## BaAg$_{2}$AlSn (Imm2)
r²SCAN+SOC results
E$_{form}$: -0.33 eV per atom